Calculated properties

When migration of the N interstitial in Mo₂C (dimolybdenum carbide) (space group Pbcn) (kick-out ground state N_C, highest-energy saddle point along [001], 4 Mo nearest neighbours) is calculated with r2SCAN, the vibrational energy ħω of N in the fixed host (lower of two modes across the path) is 50 meV and the vibrational energy ħω of N in the fixed host (higher of two modes across the path) is 107 meV.